DFT results

aqueous [Ba(C2H4O7P2)(H2O)4]²⁻, capped trigonal prismatic, singlet, ligand bound by 3 phosphoryl O, protonated at alcohol O; ligand, in any protonation state: 1-hydroxyethane-1,1-diphosphonate
functional: B3LYP-D4/C-PCM with 12 explicit outer waters
average Ba–O bond distance for coordinated phosphoryl groups: 2.751 angstrom
average Ba–O distance to the coordinated water molecules: 2.834 angstrom
number of H-bonds donated to outer-shell waters: 3
H-bond count with outer waters (solute as acceptor): 10